First-principles data

In experiments on HfO2 (phase not stated), the band gap is 5.65 eV (300 K). r2SCANh gives OII-hafnium dioxide a calculated band gap of 4.78 eV.

GGA-PBEsol predicts that Al-site Cu (Cu(Al)) in B2 AlPd (1-in-16 replacement) has a density of states within about 0.4 eV of the Fermi level of 0.328 states/eV per atom.